Relaxed structures from a DFT study of the reaction SiCH3* → CH3* + Si* on Si-terminated NbSi2(10-12) precovered with 9.8 C per nm²

They can include metastable forms and reference structures, such as a clean host or a free molecule. Learned potentials proposed many of the starting structures, and made any amorphous part.

A slab (C15Nb27Si60), relaxed in rev-vdW-DF2 with the first 45 atoms held:
102
Lattice="14.3393 0 0 -4.658 10.7008 0 0 0 25" pbc="T T F"
Si 10.837 1.617 6
Si 6.56 2.243 6.037
Si -0.275 5.184 6
Si 9.787 5.81 6.037
Si 2.952 8.751 6
Si -1.325 9.377 6.037
Si 13.782 0.504 6.487
Si 2.67 4.071 6.487
Si 5.897 7.638 6.487
Nb 8.364 0.541 6.881
Si 4.105 1.081 6.863
Nb 11.592 4.108 6.881
Si 7.332 4.648 6.863
Nb 0.479 7.674 6.881
Si 10.559 8.215 6.863
Nb 0.284 2.986 7.313
Nb 3.511 6.553 7.313
Nb 6.738 10.12 7.313
Nb 1.702 0.082 7.744
Nb 4.929 3.648 7.744
Nb 8.156 7.215 7.744
Si 9.119 3.031 7.763
Si -1.993 6.598 7.763
Si 1.234 10.165 7.763
Si 12.238 1.901 8.138
Si 1.126 5.468 8.138
Si 4.353 9.035 8.138
Si 6.803 2.023 8.588
Si 2.526 2.649 8.626
Si 10.03 5.59 8.588
Si 5.753 6.216 8.626
Si -1.082 9.157 8.588
Si 8.981 9.783 8.626
Si 9.748 0.911 9.076
Si -1.364 4.478 9.076
Si 1.863 8.045 9.076
Nb 4.331 0.947 9.47
Si 0.071 1.487 9.451
Nb 7.558 4.514 9.47
Si 3.298 5.054 9.451
Nb 10.785 8.081 9.47
Si 6.525 8.621 9.451
Nb 10.589 3.393 9.901
Nb -0.523 6.96 9.901
Nb 2.704 10.526 9.901
Nb 12.013 0.462 10.294
Nb 0.886 4.082 10.337
Si 8.31 6.992 10.346
Nb 4.138 7.612 10.329
Si -2.825 10.577 10.322
Si 5.091 3.45 10.363
Si 8.202 2.264 10.708
Si 11.402 5.867 10.668
Si 0.33 9.402 10.655
Si 5.042 10.168 11.105
Si 12.887 2.959 11.219
Si 1.703 6.59 11.216
Si 9.217 9.502 11.184
Si 2.736 2.465 11.264
Si 6.012 5.981 11.342
Si 9.088 4.841 11.449
Si -2.057 8.402 11.38
Si -0.77 5.487 11.793
Si 5.674 1.117 11.861
Si 10.417 1.724 12.03
Nb 6.807 8.464 12.002
Si 2.541 8.982 11.966
Nb 3.599 5.003 12.215
Nb 0.308 1.229 12.351
Nb 9.76 7.234 12.537
Nb -1.358 10.641 12.52
Nb 6.483 3.639 12.649
Nb 8.001 0.916 12.912
C 2.302 1.725 13.026
Nb 11.366 4.512 12.973
Si 4.515 7.85 13.044
Nb 0.085 8.035 12.974
C -1.126 2.868 13.185
C 8.946 5.174 13.268
C -2.245 8.585 13.266
Si -3.891 9.594 13.303
C 4.649 3.527 13.441
C 0.539 10.34 13.434
Si 0.07 4.256 13.618
C -1.003 5.77 13.618
C 3.488 9.473 13.649
Si 5.395 10.106 13.622
Si 7.325 6.234 13.664
C 3.883 6.375 13.806
C 13.813 0.042 13.93
C 8.06 7.912 13.858
Si 11.78 2.034 14.027
Si 2.976 3.101 14.008
C 7.678 2.552 14.066
C 1.8 4.478 14.189
Si 9.057 3.637 14.335
Si -2.331 6.902 14.325
Si 7.74 9.646 14.381
Si 2.242 6.244 14.468
Si 1.796 9.404 14.466
C 10.796 3.435 14.686
C 1.164 7.693 14.698
